CuHg2BS4 (I-4, no. 82), (1 0 0) surface plane, t_film = 10.9 Å
functional: PBEsol
electron affinity: 5.07 eV

GaB3N3P (P3m1), (11-20) surface, 7.2 Å film
functional: r²SCAN
electron affinity: 3.83 eV

ZrSnS2Se2 (Pmn2_1, no. 31), isolated sheet, layer number N = 1
functional: PBEsol
electron affinity: 6.04 eV

K2Na2HgAs2 (R-3m, no. 166), (11-20) surface plane, t_film = 5.3 Å
functional: HSE06
electron affinity: 1.94 eV

Ruddlesden-Popper Ba2SnO4 (I4/mmm), (100) surface, 10.4 Å film
functional: HSE12
electron affinity: 1.41 eV

Cs2TeCl4Br2 (I4/mmm, no. 139), (1 0 0) surface plane, t_film = 7.5 Å
functional: HSE06
electron affinity: 3.38 eV

Sn2GeS2Se4 (C2/m), sheet, 1 layer
functional: HISS
electron affinity: 5.33 eV

Ba2YTaO6 (I4/m), (100) surface, 8.9 Å film
functional: r²SCAN
electron affinity: 1.84 eV

BaCu2Se2 (P-3m1, no. 164), (11-20) surface plane, t_film = 4.2 Å
functional: r²SCAN
electron affinity: 1.90 eV

SrTlO2Br (P2_1/m, no. 11), (0 1 0) surface plane, t_film = 8.7 Å
functional: PBEsol
electron affinity: 3.56 eV

ordered MoSe0.5Te1.5 (C2/m, no. 12), isolated sheet, N = 2 layers
functional: HSE06
electron affinity: 3.96 eV

KGaSe2 (C2/c), (001) surface, 16.1 Å film
functional: PBEsol
electron affinity: 2.95 eV